crystal	space group	case	expt.	functional	theoretical bandgap energy [eV]
AlB3N4	P-43m	under uniaxial strain of +1.5% in the [111] direction	-	DFT (LDA)	3.4
HfSe2	Pca21	-	HfSe2 (1T): band gap = 1.1 eV (indirect)	SCAN+rVV10	1.1